First-principles data

HSE06 predicts that the (Ga_Si–Ga_Si) defect complex in zinc-blende GeSi (No. 216) (an ordered alloy, charge -1, spin 1/2, about C2v symmetry, nucleus: Ge with 2 Si at 2.37 Å and 2 Ga at 2.44 Å, with the most spin) (remark: the cell is far too small for this state; the isotropic part lacks core polarization) has an isotropic ⁷³Ge hyperfine coupling a of 2.56 MHz and an axial ⁷³Ge hyperfine coupling b (A∥ = a + 2b) of -7.35 MHz.

optB88-vdW//rev-vdW-DF2 gives the surface reaction IrF6_ads → IrF5_ads + F_ads on Ir(211) with 3.7 × 10¹⁴ cm⁻² of preadsorbed Si (surface cell area 1.09 nm²) (remark: the same calculation in rev-vdW-DF2 missed its lab check on clean surfaces' barriers; further bonds break past the saddle) an energy of the transition state relative to the gas-phase reactant of -4.23 eV.

r²SCAN ΔSCF predicts that an In atom (with a share of the trapped electrons; neighbours O at 2.06, 2.11, 2.20 and 2.21 Å; nearest metal Zn at 3.06 Å; 2.06 Å from the defect) at an O vacancy (charge 0; the missing O was bonded to 3 In and 1 Zn; nearest metals In at 2.1 Å, Zn at 2.1 Å, In at 2.1 Å, In at 2.4 Å and In at 3.8 Å) in amorphous In-Zn-O with In:Zn = 5:1 (remark: not checked against measurements; a learned potential made the glass; it may ionize in a larger cell) has a core-level In 3d binding-energy shift (relative to its element's mean in the defect-free film) of -0.49 eV.

PBEsol (partly with r²SCAN force constants) + T-matrix and Boltzmann transport gives an As_Zn center in zinc telluride (net charge +1 per defect, number density 1 x 10^20/cm^3, scattering by free charge carriers excluded) (remark: the same calculation in r2SCAN missed its lab check on dopants that give free carriers; the defect's scattering is probably a little low; from a small supercell, whose images affect the defect strongly) a reduction of the lattice thermal conductivity at 300 K of 58 % and an added thermal resistivity at 300 K of 64 m K/kW.

HSE06 ΔSCF on r²SCAN geometries gives an In atom (with a share of the trapped electrons; neighbours O at 2.10, 2.15, 2.21 and 2.58 Å; H at 2.30 Å; nearest metal In at 2.87 Å; 1.75 Å from the defect) at an O vacancy holding one H (charge -1; as H on metal; the missing O was bonded to 3 In; nearest metals In at 1.8 Å, In at 2.1 Å, In at 2.7 Å, In at 3.5 Å and In at 3.6 Å) in amorphous In-Zn-O with In:Zn = 2:1 (remark: not checked against measurements; a learned potential made the glass; it may ionize in a larger cell; metals trap two of the electrons, and in HSE06 such forms are almost never as stable as charge +1; without the cell's charged background, about 0.2 eV higher per unit of positive charge) a core-level In 3d binding-energy shift (relative to its element's mean in the defect-free film) of -0.63 eV.

rev-vdW-DF2 with spin-orbit coupling predicts that an antiparallel bilayer of MgCl2 in AbC AcB stacking (sites lettered from the bottom, anions in capitals) (remark: not checked against measurements) has a mean electrostatic potential at the upper layer's atoms minus the lower's of -9.0 mV.

RPBE//r²SCAN+rVV10 gives the etch step CHF3(g) → CHF2 (on 3 Re) + F (on 1 Re) (CHF3 breaking its C-F bond) on adsorbate-free Re(0001) (1.05 nm² surface cell) (remark: not checked against measurements; a lower path may exist) an activation barrier (from the adsorbed state) of 1.43 eV, a transition-state energy (relative to the separated reactants) of 1.63 eV, a reverse barrier of 1.35 eV and an overall barrier (largest rise from any state to a later one) of 1.63 eV.

ωB97X-D3(BJ) gives the pre-reactive complex for the protonolysis reaction Hf(NH2)I3 + NH3 → Hf(NH2)2I2 + HI in the gas phase (in the singlet electronic state) a Hf-I distance (bond that the reaction breaks) of 2.72 Å, a Hf-I Mayer bond order (bond that the reaction breaks) of 1.04, a H-N distance (bond that the reaction breaks) of 1.02 Å, a H-N Mayer bond order (bond that the reaction breaks) of 0.97, a Hf-N distance (bond that the reaction forms) of 2.39 Å and a Hf-N Mayer bond order (bond that the reaction forms) of 0.38.